Simulation summary

With r2SCANh, we obtain for Mn2TlAsTe (I4mm) a formation energy from the elements of -0.5 eV/atom. Calculations on GaRh4Li3 (Im-3m) with r²SCAN yield a formation energy from the elements of -0.2 eV/atom. Calculations on TiCoOsGa (F-43m) with r²SCAN yield a formation energy from the elements of -0.5 eV/atom. With r2SCAN+rVV10, we obtain for HfAs2O6F2 (P-3) (without spin polarization) a formation energy from the elements of -2.3 eV/atom. Calculations on MoVKF6 (P4/nmm) with r2SCAN+U yield a formation energy from the elements of -2.9 eV/atom. With r²SCAN, we obtain for Ag3Zn4Fe3S10 (Pmm2) a formation energy from the elements of -0.6 eV/atom. Calculations on HgTl2Te2 (P2_1/c) with r2SCAN+rVV10 yield a formation energy from the elements of -0.2 eV/atom. Calculations on YNiGe3 (Cmmm) with r²SCAN yield a formation energy from the elements of -0.6 eV/atom. Calculations on TiAlKO4 (P31c) with HSE yield a formation energy from the elements of -2.9 eV/atom. Calculations on Tl2Eu (P6_3/mmc) with r²SCAN yield a formation energy from the elements of -0.4 eV/atom. Calculations on Sn2Al2Sm (P-3m1) with r²SCAN yield a formation energy from the elements of -0.3 eV/atom. Calculations on VTlHBr2 (Cmcm) with r2SCAN+U+rVV10 yield a formation energy from the elements of -0.7 eV/atom. With r2SCAN+U, we obtain for Fe3Mn4CaO12 (Im-3) a formation energy from the elements of -1.9 eV/atom. With HSE06+D3, we obtain for GaCu2I5 (C2) a formation energy from the elements of -0.4 eV/atom. Calculations on RuBrCl7 (P-1) with r2SCAN+rVV10 yield a formation energy from the elements of -0.5 eV/atom. Calculations on Mn3CoMg2O6 (C2/m) with r2SCAN+U yield a formation energy from the elements of -2.2 eV/atom.